With TASK, we obtain for V_O near the a-Al₂O₃/bixbyite-In₂O₃(001) interface (0.1 Å into the bixbyite In2O3 from interface 2, at a site bonded to 1 Al + 2 In) (remark: one site in one model; a metastable level in HSE06; the same calculation in HSE06 missed its lab check) a +2/+1 transition level above the VBM of bixbyite In₂O₃ of 2.48 eV and a +1/0 transition level above the VBM of bixbyite In₂O₃ of 2.18 eV.